compound & space group & system & theory & computed band gap [eV] & expt. \\
\hline
Mo2Al & No. 164 & (10-11) face, 8.8 Å film & HSE12s & 0.00 & - \\
MgNi2Ga & No. 123 & - & HSE06 & 0.00 & - \\
stannite Cu2HgSnSe4 & No. 121 & - & B3PW91 & 0.56 & band gap 0.17 eV (tetragonal) \\
Sr4RhAg & No. 15 & (001) face, 11.5 Å film & HSE06 & 0.00 & - \\
cation-ordered orthorhombic zinc titanium nitride & - & (010) face, 13.0 Å film & r2SCAN & 2.13 & - \\
MnNiGe & Pnma & (001) surface, 3.5 Å film & HSE06 & 0.00 & - \\
LiTaCoAl & F-43m & - & GW (G₀W₀@PBEsol) & 1.05 & - \\
Pd3In2As & Cmc21 & (100) surface, 17.4 Å film & PBEsol & 0.00 & - \\
IrRh3 & - & (111) film, about 11 Å thick, with Sb for the outermost Ir & HSE06 & 0.00 & - \\
In5AlP6 & No. 146 & - & r2SCANh & 2.03 & - \\
Ba2Cd2SeS3O16 & No. 1 & - & PBEsol & 3.67 & - \\
Ta2V2Cr3W5Mo4 & No. 121 & - & r2SCAN & 0.00 & - \\